First-principles data

Q: What does rev-vdW-DF2 on r2SCAN+rVV10 geometries give for the reaction P=O + H2 → P(H)-OH of one molecule with one P=O bond in borophosphosilicate glass (Si<sub>28</sub>B<sub>6</sub>P<sub>4</sub>O<sub>75</sub>, B:P:Si = 3:2:14) (at a 1.45 Å bond chosen as representative, where the P under attack has four O neighbors at 1.45, 1.57, 1.57 and 1.58 Å and the O of the double bond is bonded to 1 P) (remark: barely checked against measurements; the glass is a bond-switching model; probably about 0.2 eV too low, to judge by coupled cluster on molecules)?
A: The E<sub>TS</sub> (vs. free gas + empty glass) is 2.10 eV and the E<sub>TS</sub> − E(lowest state of the molecule beside the bond) is 2.19 eV.